Calculated properties

Te4V (P4/mcc), (101) slab, outermost layer Te, subsurface Te and V; r²SCAN+rVV10; sphere-integrated magnetic moment of the topmost vanadium atoms: 1.43 μ_B
trigonal Bi2Mg3, (01-11) slab, outermost layer Bi, subsurface Mg, from the bulk band edges; r²SCAN+rVV10; ionization energy: 4.65 eV
Ge2SiAs3 (C2/m), (20-1) surface, ending in As over As and As, from the bulk band edges; HSE06; CBM depth below vacuum: 3.90 eV
AsNb (I41md), dilute Mn solute; r2SCAN (remark: it replaces Nb); solution energy at the solubility limit: 1.16 eV; solute relaxation volume: -0.2 Å³ per solute atom; magnetic moment m of the solute: 3.6 μ_B